Calculated properties

Within HSEsol, orthorhombic Pb₈Se₅STe₂ (No. 22) (remark: doubtful: it includes the strain energy of another functional's geometry) is found to have a mixing energy relative to Pb₄Se₃Te and Pb₄S₃Te in the Fmmm structure of 3.800 meV per atom.